Computed values

HfSiO4 in I41/amd, Al on Si's site next to P on Si's site, charge +1, spin 1/2, about Cs symmetry, nucleus: Hf with 8 O at 2.10 to 2.33 Å, 2.33 Å from the atom with the most spin; HSE06; spin density integrated over the atom's Voronoi cell -0.009 electrons; p-projected spin magnetization within the atom's PAW sphere -0.001 electrons; atomic d spin population ρd (PAW sphere) -0.009 electrons
monoclinic hafnium oxide in P21/c, monoclinic, Sc incorporated on the Hf sublattice neighboring W incorporated on the Hf sublattice, charge 0, spin 1/2, about C1 symmetry, nucleus: Hf with 7 O at 2.04 to 2.29 Å, 3.39 Å from the atom with the most spin; r2SCAN on HSE06 geometries; spin density integrated over the atom's Voronoi cell 0.010 electrons
4H-silicon carbide, F incorporated on the C sublattice neighboring Ge incorporated on the Si sublattice, 4H polytype, charge 0, spin 1/2, on the hexagonal site of Si and the quasi-cubic site of C, about C1 symmetry, nucleus: F with 1 Si at 1.65 Å, part of the defect, 2.27 Å from the atom with the most spin; PBEsol on HSE06 geometries; spin density integrated over the atom's Voronoi cell 0.017 electrons
zinc-blende InP in F-43m, Cd on In's site next to Cd on In's site, charge -1, spin 1/2, about C2v symmetry, nucleus: P with 3 In at 2.54 to 2.55 Å and 1 Cd at 2.58 Å, 4.14 Å from the atom with the most spin, mean of 2 alike; DD-PBE0 on HSE06 geometries (remark: probably depends on the cell's size); spin density integrated over the atom's Voronoi cell 0.092 electrons
ZB gallium arsenide, As on the Ga site neighboring Ga on the As site, charge -1, spin 1/2, about C3v symmetry, nucleus: Ga with 3 Ga at 2.39 Å and 1 As at 2.49 Å, part of the defect, 4.03 Å from the atom with the most spin; HSE06 (remark: this charge is never the stable one); spin density integrated over the atom's Voronoi cell 0.033 electrons; l = 0 projected spin population in the atom's PAW sphere -0.001 electrons; p-projected spin magnetization within the atom's PAW sphere 0.024 electrons; atomic d spin population ρd (PAW sphere) -0.001 electrons
diamond cubic silicon in Fd-3m, cubic, Ti at an interstitial site, charge 0, spin 1, about C3v symmetry, nucleus: Si with 4 Si at 2.35 to 2.42 Å and 1 Ti at 2.75 Å, 2.75 Å from the atom with the most spin, mean of 3 alike; HSE06 (remark: the ground state is unsure); spin density integrated over the atom's Voronoi cell 0.090 electrons; l = 0 projected spin population in the atom's PAW sphere 0.001 electrons; p-projected spin magnetization within the atom's PAW sphere 0.027 electrons; atomic d spin population ρd (PAW sphere) 0.001 electrons
diamond-cubic germanium, Fe at an interstitial site, at the measured lattice, charge +1, spin 3/2, about C3v symmetry, nucleus: Ge with 4 Ge at 2.45 to 2.53 Å and 1 Fe at 2.79 Å, 2.79 Å from the atom with the most spin, mean of 3 alike; PBEsol on HSE06 geometries; spin density integrated over the atom's Voronoi cell 0.013 electrons
zinc-blende SiGe, Mn at an interstitial site, an ordered alloy, charge +1, spin 2, about C3v symmetry, nucleus: Ge with 4 Si at 2.40 to 2.46 Å and 1 Mn at 2.81 Å, 2.81 Å from the atom with the most spin, mean of 3 alike; DD-PBE0 on HSE06 geometries; spin density integrated over the atom's Voronoi cell 0.033 electrons